Computed values

Al3 Au1 Ni4 in P4/mmm was studied in DFT-r2SCAN, where its ΔE_f equals -0.50 eV per atom.
Within DFT-r2SCAN, As2 Cd1 K4 in R-3m is found to have a ΔE_f of -0.56 eV per atom.
Within DFT-PBEsol, C1 Mg2 Ni4 in I4_1/amd is found to have a ΔE_f of -0.17 eV per atom.
TaRuP in Pnma was studied in DFT-r2SCAN, where its ΔE_f equals -0.84 eV per atom.
Within DFT-r2SCAN, β-sodium metagallate is found to have a ΔE_f of -2.06 eV per atom.
Within DFT-r2SCAN, PbHfO3 in I4/m is found to have a ΔE_f of -2.69 eV per atom.
Within DFT (LDA), Ge1 Ti3 in I-4 is found to have a ΔE_f of -0.48 eV per atom.
Li3Sc5S8 in R-3m was studied in DFT-r2SCAN, where its ΔE_f equals -2.06 eV per atom.
Ti6PtBi in Pm-3 was studied in DFT-r2SCAN, where its ΔE_f equals -0.42 eV per atom.
Within r2SCANh, Ga24 Hf1 O48 Si5 in P2/m is found to have a ΔE_f of -2.29 eV per atom.
Mg5Pt3 in C2/m was studied in DFT-r2SCAN, where its ΔE_f equals -0.75 eV per atom.
Ba3SbBO3 in P63/mmc was studied in DFT-r2SCAN, where its ΔE_f equals -2.54 eV per atom.
Within DFT-r2SCAN, Ge1 O4 Sn1 in P2_1/c is found to have a ΔE_f of -1.81 eV per atom.
BaZn2Sb2 in Pnma was studied in r2SCAN+rVV10, where its ΔE_f equals -0.67 eV per atom.
MgZn15Nb8N24 in P1 was studied in r2SCANh, where its ΔE_f equals -0.68 eV per atom.
Lu17Al6MoO36 in P1 was studied in PBE0, where its ΔE_f equals -3.45 eV per atom.